DFT results

We ran r2SCAN meta-GGA on Tl-doped β-Ga$_{2}$O$_{3}$ (C2/m, 1.67% of Ga sites substituted, 6.3×10²⁰ cm⁻³) (neutral dopants in a periodic supercell, site with 6 O neighbours, lattice fixed at the undoped host's r2SCAN values, site symmetry m) (remark: not checked against measurements; another form is close in energy, and other methods may prefer it) and found that its ⟨d$_{NN}$⟩ around Tl is 2.214 Å, its length of the shortest bond to thallium is 2.139 Å, its maximum nearest-neighbour distance of Tl is 2.295 Å, its displacement of the Tl atom from its ideal lattice site is 0.12 Å, its average distance from the original host atom to its nearest neighbors before substitution is 1.998 Å and its mean linear strain ε$_{lin}$ if the fixed-cell constraint were released is 0.256 %.